First-principles data

Ag2 Cl6 In1 K1 in R3
functional: r2SCAN+rVV10
ΔE_hull: 35 meV/atom
cohesive energy of the solid: 3.08 eV/atom
ρ: 3.77 g/cm³

Ca1 Mg1 Pd2 Si2 in P3̄m1
functional: r2SCAN meta-GGA
distance between the nearest palladium and silicon atoms: 2.46 Å
distance between the nearest magnesium and palladium atoms: 2.74 Å
distance between the nearest calcium and silicon atoms: 3.20 Å